When In4P3Sb (P-43m) is calculated with GFN1-xTB (tight binding), the estimated Vickers hardness (empirical correlation) is 1.892 GPa, the longitudinal wave velocity of the polycrystalline aggregate is 3.994 km/s, the polycrystalline transverse sound velocity is 1.590 km/s and the ΘD (elastic) is 176.2 K.
We ran HSE06@PBE on a sheet of Cd3HgCl5Br3 (Cm) (number of layers: 1) and found that its calculated smallest direct gap is 3.877 eV.
When Ga substituting for Ge in WGeSi (I4mm) (1 in 9) is calculated with optB88-vdW (remark: doubtful: it includes the strain energy of another functional's geometry), the substitution energy is -0.29 eV.
When B2PN (Cm) is calculated with DFT (LDA), the heat of formation is -0.47 eV per atom.
When Au2Ag (P-3m1) is calculated with PBEsol+D3(BJ), the heat of formation is -0.04 eV per atom.
We ran rev-vdW-DF2 on a sheet of TlF-I (P4/nmm) (2 layers) and found that its ionization energy is 5.83 eV.
We ran PET-MAD-S 1.6 (machine-learned potential) on B_C in tantalum carbide (I4/mmm) ((001)-oriented, in-plane biaxial strain of -1.6%, 1 of 16 sites doped) and found that its substitution energy is -0.10 eV.
We ran DFT (LDA) on N_O in α-alumina (substitution level 1/24) and found that its calculated maximum bandgap in the neighbourhood of the Fermi energy is 4.416 eV and its calculated gap between the highest occupied and lowest unoccupied levels is 0.656 eV. Experiment gives undoped Al2O3 (α, R-3c) a band gap of 8.8 eV (direct).
When a neutral H interstitial in MoAl5 (P6322) (36-atom cell) is calculated with PW91, the mean density of states in a window of roughly ±0.4 eV centred on EF is 0.204 states/eV per atom.
We ran optB88-vdW on NbMoSe4 (P-6m2) and found that its mean density of states in a window of roughly ±0.4 eV centred on EF is 0.396 states/eV per atom.
We ran DFT-PBE on N_O (next to 1 Sb) in Cs2BiSbO4 (C2) (6.25% N doping) and found that its a-axis lattice constant is 8.417 Å, its cell length b is 9.980 Å, its lattice parameter c is 5.918 Å, its average distance from the dopant site to its nearest neighbor is 2.014 Å and its relative change in mean atomic volume is 1.065 %.
We ran non-SCC DFTB+LJ (tight binding) on a sheet of boron nitride (P-6m2) (N = 4 layers) and found that its electron effective mass is 0.54 m0.
When Te substituting for Sb (site 6 of 6) in Ga5AlSb6 (P3m1) (1 in 18) is calculated with TPSS, the calculated gap between the highest occupied and lowest unoccupied levels is 0.000 eV.
When orthorhombic vanadium pentoxide (Pmmn) is calculated with DFT-r2SCAN, the calculated maximum bandgap in the neighbourhood of the Fermi energy is 2.168 eV and the calculated gap between the highest occupied and lowest unoccupied levels is 2.168 eV. In experiments on V2O5 (Pmmn), the band gap is 2.34 eV.
We ran DFT-PBEsol on Cd_Al in wurtzite aluminum nitride (substitution level 1/18) and found that its net spin magnetisation per cell is 0.996 Bohr magnetons and its highest spin magnetic moment among all atomic sites is 0.127 Bohr magnetons.
When Cd_In (site 3 of 3) in In3Ga2AlN6 (P3m1) (substitution level 1/9) is calculated with PBE+D2 (remark: doubtful: it includes the strain energy of another functional's geometry), the substitution energy is 2.04 eV.
We ran BLYP on the (11-20) surface of anti-CdCl2-type Cs2O (R-3m) (10.3 Å film) and found that its CBM depth below vacuum is 0.49 eV. In experiments on Cs2O (R-3m), the electron affinity is 0.6 eV (n-type).
We ran DFT-r2SCAN on TiVSi4 (P2/c) (remark: doubtful: it includes the strain energy of another functional's geometry) and found that its heat of formation is -0.47 eV per atom.
We ran DFT-PBEsol on KYF4 (R-3m) and found that its bulk modulus B0 is 53 GPa.
When a neutral Te interstitial in Bi2O2Te (I4/mmm) (25-atom cell) is calculated with DFT-r2SCAN, the maximum displacement of a host atom from its unrelaxed position is 0.777 Å.
When SnSiO4 (C2221) is calculated with DFT-PBEsol, the bulk modulus B0 is 10 GPa.
When the (11-20) face of RbLaF4 (R-3m) (4.2 Å thick layer) is calculated with PET-MAD-S 1.6+D3(BJ) (machine-learned potential), the surface energy per unit area is 0.52 J/m2.
When the (010) face of C54-titanium disilicide (8.2 Å thick layer) is calculated with DFT-PBEsol, the mean nearest-neighbour (NN) spacing is 2.493 Å, the vertical distance between the film's topmost and bottommost nuclei is 7.082 Å and the shortest interatomic distance d_min is 2.482 Å.
We ran PBE+D3(BJ) on a sheet of Bi2Sb2Se3Te3 (Cm) (number of layers: 1) and found that its heat of formation is -0.16 eV per atom.